p(2×2)-O/Ir(111) (0.25 ML, fcc hollow), surface Ir atom (bonded to 9 Ir, and to O of the adsorbate; 1.2 Å below the adsorbate-free surface's top heavy atom) beside intact adsorbed SiMe3(OH), adsorbed at an areal density of 0.98/nm² by r2SCAN ΔSCF on r2SCAN+rVV10 geometries (remark: its lab check passed, but had no case like this) → BE(Ir 4f7/2) relative to the Fermi edge with single-line experimental calibration 60.46 eV, ΔEB(Ir 4f7/2) relative to the substrate line -0.35 eV, Ir 4f7/2 core-level shift excluding final-state screening, relative to the same line of the substrate -0.36 eV, relaxation contribution to the Ir 4f7/2 chemical shift with respect to the substrate peak 0.01 eV